TiW2O8 in C2/m, no. 12
functional: HSE06
computed smallest valence-to-conduction band separation at the same k-point: 3.80 eV

ZnTiNb2O8 in P2, no. 3
functional: HSE06
computed smallest valence-to-conduction band separation at the same k-point: 4.27 eV
computed band gap with SOC: 4.22 eV
mass density: 5.37 g/cm3
formation energy ΔEcp relative to the most competing phases: 29 meV/atom

MgZn4Te5 in P3m1, no. 156
functional: HSE06
computed smallest valence-to-conduction band separation at the same k-point: 2.17 eV
computed band gap with SOC: 1.86 eV
mass density: 5.12 g/cm3
formation energy ΔEcp relative to the most competing phases: 14 meV/atom

Sr2ZnO3 in C2/c, no. 15
functional: HSE06
computed smallest valence-to-conduction band separation at the same k-point: 4.18 eV
computed band gap with SOC: 4.17 eV
mass density: 5.25 g/cm3
formation energy ΔEcp relative to the most competing phases: 13 meV/atom

NaSbSe2 in R-3m, no. 166
functional: HSE06
computed smallest valence-to-conduction band separation at the same k-point: 1.38 eV
measured: NaSbSe2 (Fm-3m): band gap 1.3 eV (298 K, approximate)

Ca2H3Br in P-3m1, no. 164
functional: HSE06
computed smallest valence-to-conduction band separation at the same k-point: 2.85 eV

Na3SmCl6 in R3, no. 146
functional: HSE06
remark: 4f levels left out
computed smallest valence-to-conduction band separation at the same k-point: 6.67 eV
computed band gap with SOC: 6.53 eV

Al4GeC4 in P63mc, no. 186
functional: HSE06
computed smallest valence-to-conduction band separation at the same k-point: 2.42 eV
computed band gap with SOC: 1.61 eV